With DFT-PBEsol, we obtain for CdSn<sub>4</sub>Te<sub>5</sub> [I4/mmm, tetragonal] a lowest zone-centre optic mode frequency (negative when imaginary) of 13.12 cm-1. Calculations on tantalum disulfide [P-3m1, trigonal] (at the lattice parameters of TaSe<sub>2</sub>) with DFT (LDA) yield a density of states within about 0.2 eV of the Fermi energy of 0.634 states/eV per atom and an average band velocity magnitude at E<sub>F</sub> of 4.505 10⁵ m/s. With DFT-PBEsol, we obtain for Mg<sub>2</sub>SnSiO<sub>6</sub> [C2/m, monoclinic] a formation energy from the elements of -2.4 eV per atom. Calculations on Sc<sub>3</sub>Os<sub>3</sub>Ge<sub>2</sub>Si [P-62m, hexagonal] with DFT-HSE06 (remark: doubtful: it includes the strain energy of another functional's geometry) yield a formation energy from the elements of -0.9 eV per atom. With DFT-PBEsol, we obtain for Ti<sub>2</sub>VC<sub>2</sub> [R-3m, rhombohedral] a ρλ along the c-axis of 13.66 10⁻¹⁶ Ω m². With DFT-HSE06, we obtain for RbAlSi [P63/mmc] (on the lattice of KAlSi) a calculated band gap E<sub>g</sub> of 0.8 eV. Calculations on Mg<sub>4</sub>LaY [F-43m, cubic] with vdW-DF-C09 yield an atomic volume of 26 Å3/atom. With r2SCAN+rVV10+SOC, we obtain for Pb<sub>4</sub>HgS<sub>5</sub> [I4, tetragonal] a formation energy from the elements of -0.5 eV per atom.